{"formula": "RuAl", "sg": "Pm-3m", "case": "Sc on Al's site, rich limits set by the pure elements or spontaneous vacancies, ignoring other compounds", "xc": "RPBE on r2SCAN geometries", "remark": "not checked against measurements", "solution energy (Ru-rich, Sc from bulk Sc) [eV]": -0.90, "solution energy (Al-rich, Sc from bulk Sc) [eV]": 0.37}
{"formula": "Pd2Si", "sg": "P-62m", "case": "Sc on Pd's site, the lowest of the inequivalent sites, rich limits set by the pure elements or spontaneous vacancies, ignoring other compounds", "xc": "PBEsol on r2SCAN geometries", "remark": "not checked against measurements", "solution energy (Pd-rich, Sc from bulk Sc) [eV]": -0.77, "solution energy (Si-rich, Sc from bulk Sc) [eV]": -1.91}
{"formula": "IrSi (iridium monosilicide)", "sg": "Pnma", "case": "Bi on the Si site, Δμi ≤ 0 and vacancy E_f ≥ 0 as the only bounds on the rich limits, no limits from other compounds", "xc": "RPBE on r2SCAN geometries", "remark": "not checked against measurements", "solution energy (Ir-rich, Bi from bulk Bi) [eV]": 1.49, "solution energy (Si-rich, Bi from bulk Bi) [eV]": 2.82}
{"formula": "amorphous Sc2O3", "case": "one Ar atom, at one cell's lowest site, centred 2.06 Å from the nearest atom of the undisturbed glass, closest contact Ar to O 2.53 Å", "xc": "rev-vdW-DF2 on r2SCAN+rVV10 geometries", "remark": "not checked against measurements; a learned potential made the glass; bonds of the glass change", "solution energy (from the free gas, negative if bound) [eV]": 2.39}
{"formula": "Ni2Si (dinickel silicide)", "sg": "Pnma", "case": "Pd on the Si site", "xc": "RPBE on r2SCAN geometries", "remark": "not checked against measurements", "solution energy (against bulk Pd and bulk Si) [eV]": 1.68}
{"formula": "amorphous HfO2 with one added Au atom", "case": "charge state -1, EF at midgap, averaged over the lowest-energy site of each cell", "xc": "HSE06 on r2SCAN geometries", "remark": "not checked against measurements; a learned potential made the glass; the glass settled further in some cells", "solution energy (against a free Au atom) [eV]": 0.23}
{"formula": "ZrSi2 (zirconium disilicide)", "sg": "Cmcm", "case": "P interstitial defect, lowest-energy site, kick-out configuration with P on the Si site, P coordinated by 3 Si and 4 Zr, host Si displaced from lattice sites, P referenced to P2 gas", "xc": "r2SCAN meta-GGA", "remark": "not checked against measurements", "solution energy (without zero-point energy) [eV]": 2.01, "solution energy (with zero-point energy) [eV]": 2.04}
{"formula": "TiN (titanium nitride)", "sg": "Fm-3m", "case": "Ir on the N site", "xc": "optB86b-vdW on r2SCAN geometries", "remark": "not checked against measurements", "solution energy (against bulk Ir and N2) [eV]": 7.74}
{"formula": "an extra W atom in amorphous Al3O3N", "case": "charge +3, Fermi level at mid-gap, mean over cells' lowest sites", "xc": "r2SCAN+rVV10 on r2SCAN geometries", "remark": "not checked against measurements; a learned potential made the glass", "solution energy (against bulk W) [eV]": 3.95, "solution energy (against a free W atom) [eV]": -4.40}
{"formula": "Ti2CN", "sg": "I41/amd", "case": "Fe on Ti's site, an ordered alloy", "xc": "r2SCAN meta-GGA", "remark": "not checked against measurements", "solution energy (against bulk Fe and bulk Ti) [eV]": 4.05}
{"formula": "additional cobalt atom in an a-C:H matrix with 36 atomic percent hydrogen", "case": "charge state -1, EF at midgap, averaged over the lowest-energy site of each cell", "xc": "DD-PBE0 on r2SCAN geometries", "remark": "not checked against measurements; the glass is a bond-switching model; the glass settled further in some cells; an electronic state is unsure", "solution energy (against a free Co atom) [eV]": -0.87}
{"formula": "NbC (niobium monocarbide)", "sg": "Fm-3m", "case": "Cl bound to the C vacancy, 6 Nb and 12 C around the Cl atom, energy to form the vacancy counted, Cl2 gas as the Cl source, removed C placed in a pure C reservoir", "xc": "RPBE on rescaled r2SCAN geometries", "remark": "not checked against measurements; the defect's cell may have distorted, which slightly raises its energy", "solution energy (without zero-point energy) [eV]": 2.51, "solution energy (with zero-point energy from r2SCAN) [eV]": 2.55}
{"formula": "OsAl", "sg": "Pm-3m", "case": "Be on the Os site, Δμi ≤ 0 and vacancy E_f ≥ 0 as the only bounds on the rich limits, no limits from other compounds", "xc": "PBEsol on r2SCAN geometries", "remark": "not checked against measurements", "solution energy (Os-rich, Be from bulk Be) [eV]": 0.72, "solution energy (Al-rich, Be from bulk Be) [eV]": 0.01}
{"formula": "amorphous-phase GeSe2", "case": "one H2 molecule, lowest-energy solute site in one amorphous cell, centred 3.15 Å from the nearest atom of the solute-free host, minimum solute–host separation r(H–Se) = 3.05 Å", "xc": "rev-vdW-DF2 on r2SCAN+rVV10 geometries", "remark": "not checked against measurements; a learned potential made the glass", "solution energy (from the free gas, negative if bound) [eV]": -0.12}
{"formula": "an extra Rh atom in amorphous Sc2O3", "case": "charge -1, Fermi level at mid-gap, mean over cells' lowest sites", "xc": "r2SCAN meta-GGA", "remark": "not checked against measurements; a learned potential made the glass; the glass settled further in some cells", "solution energy (against bulk Rh) [eV]": 3.09, "solution energy (against a free Rh atom) [eV]": -2.31}
{"formula": "Nb (niobium)", "sg": "Im-3m", "case": "Pd interstitial defect", "xc": "r2SCAN meta-GGA", "remark": "not checked against measurements", "solution energy (against bulk Pd) [eV]": 2.35}